Co4Fe3Pt [No. 123] / PET-OMat-S (machine-learned potential) / V/N: 12.0 Å3/atom
Pb2SnSiP4 [I-4] / DFT-r2SCAN / V/N: 25.0 Å3/atom
BiGaSe2Te [No. 156] / DFT (LDA) / V/N: 25.3 Å3/atom
Co5FeGa4 [No. 123], -0.8% biaxial strain parallel to (100) / DFT-PBEsol / V/N: 11.3 Å3/atom
Co4Ir [No. 12], ε_[100] = -1.6%, uniaxial / DFT-PBEsol / V/N: 11.1 Å3/atom
KMgCuO2 [P2/c] / DFT-PBEsol / V/N: 15.9 Å3/atom
Se4Ti5 [No. 87] / SevenNet-l3i5 (machine-learned potential) / V/N: 18.5 Å3/atom
Cu4Si [No. 87], ε_[110] = +1%, uniaxial / DFT-PBEsol / V/N: 11.5 Å3/atom
HfSnTaTe6 [No. 156], ε_[11-20] = +1%, uniaxial / r²SCAN+D3(BJ) / V/N: 30.3 Å3/atom
CoPd2Pt2 [No. 139] / EAM (force field) / V/N: 14.0 Å3/atom
CaMgYTaO6 [F-43m] / rMS-RPBEl / V/N: 12.3 Å3/atom
AgClRaS [No. 129] / PET-MAD-S 1.6 (machine-learned potential) / V/N: 27.3 Å3/atom